Simulation summary

PBE gives SnGeSi4O12 (C2) a volumetric mass density of 3.221 g/cm3, a nearest-neighbor distance averaged over all atoms of 1.657 Å, a length of lattice vector a of 14.41 Å, a cell parameter along the b axis of 4.975 Å, a c of 9.119 Å and a β angle of the conventional unit cell of 128.6 deg.